{"compound": "O vacancy near the o-Hf0.5Zr0.5O2(100)/a-SiO2 interface", "system": "0.7 Å into the orthorhombic Hf0.5Zr0.5O2 from interface 1", "method": "TASK", "remark": "one site in one model; a lower state of another sort isn't counted; the same calculation in HSE06 missed its lab check", "Et − EV (+2/+1, o-Hf0.5Zr0.5O2) [eV]": 3.89}